Calculated properties

PBEsol gives a neutral Zn vacancy (site 1 of 2) in MgCdZn2O4 in P3m1 (32-atom cell) (remark: doubtful: the moment doesn't fit the electron count, so bands are partly filled on this k-mesh) a net spin moment of the cell of 1.744 μB and a largest spin moment on one atom of 0.294 μB.
LAK gives Mg incorporated on the In sublattice (MgIn) in In₂Ge₂O₇ in Fd-3m (1 of 8 replaced) a net spin moment of the cell of 0.999 μB and a largest spin moment on one atom of 0.082 μB.
PBE gives a neutral Pb-on-S antisite in galena (PbS) in Fm-3m (54-atom cell) (remark: doubtful: the moment doesn't fit the electron count, so bands are partly filled on this k-mesh) a net spin moment of the cell of 0.999 μB and a largest spin moment on one atom of 0.325 μB.
PBEsol predicts that a neutral N vacancy (next to 4 Al) in GaAlN2 in P3m1 (under +1.6% of biaxial strain in the (0001) plane, 32-atom cell) (remark: doubtful) has a net spin moment of the cell of 0.235 μB and a largest spin moment on one atom of 0.014 μB.